Computed values

rev-vdW-DF2//r2SCAN+rVV10 gives the reaction H2(g) + Cl* → H* + HCl(g) (exchange with a surface group; the two bonds swap partners) at a surface Si atom on Cl-terminated Si(110) (surface supercell of 1.25 nm²) (remark: not checked against measurements; a higher saddle may lie on the way; includes the strain of a crowded layer) an activation energy from the adsorbed state of 1.80 eV, a transition state energy with respect to the isolated reactants of 1.75 eV and a reverse activation energy from the adsorbed products of 1.66 eV. ωB97M-V//r2SCAN+rVV10 gives the reaction O-H* + GaEt3 → O-GaEt2* + C2H6 (first ligand exchange) on silanol-terminated SiO2(101) in the α-cristobalite structure, αOH = 4.9 OH/nm² (single silanols only) (surface supercell of 1.63 nm²) (remark: r2SCAN+rVV10 missed its lab check on barriers) an activation energy from the adsorbed state of 0.89 eV, a transition state energy with respect to the isolated reactants of -0.12 eV, a reverse activation energy from the adsorbed products of 1.75 eV and an Ea,overall incl. desorption (largest energy increase from any state to a later one) of 0.89 eV.